Calculated properties

1. dissociative electron capture by gaseous IrO₂H to give IrO₂ + H⁻: CCSD(T)//ωB97X-D3(BJ) (remark: not checked against measurements; some of this molecule's thresholds have a large triples correction) thermochemical onset at 0 K 2.80 eV
2. the gas-phase ion-pair formation e⁻ + LaCl3(NHMe2) → LaCl2(NHMe2)⁺ + Cl⁻ + e⁻: r²SCAN-D4//ωB97X-D3(BJ) (remark: not checked against measurements) thermochemical onset at 0 K 7.03 eV
3. ion-pair production in the gas phase (e + CoOBr → CoO⁺ + Br⁻ + e): ωB97M-V//ωB97X-D3(BJ) (remark: not checked against measurements) thermochemical onset at 0 K 8.77 eV
4. the gas-phase dissociative ionization e⁻ + GaMe(PH3) → GaMe⁺ + PH3 + 2 e⁻: PBE0-D3(BJ)//ωB97X-D3(BJ) (remark: not checked against measurements) thermochemical onset at 0 K 7.88 eV